With r²SCAN, we obtain for an O atom (bonded to 2 In, 1 Ga and 1 Zn; 3.58 Å from the defect) at interstitial H (charge -1; as a hydroxyl; nearest metals Zn at 2.4 Å, Ga at 2.5 Å, In at 2.5 Å, In at 2.8 Å and Ga at 3.2 Å) in amorphous InGaZnO4 with a low mass density of 5.53 g cm⁻³ (remark: such values missed their lab check; a learned potential made the glass; metals trap two of the electrons, and in HSE06 such forms are almost never as stable as charge +1; includes a lasting rearrangement of the glass; the sign means little, as η is near 1) a ¹⁷O NMR quadrupolar coupling parameter C_Q of -2.09 MHz and a η (EFG) of 0.94.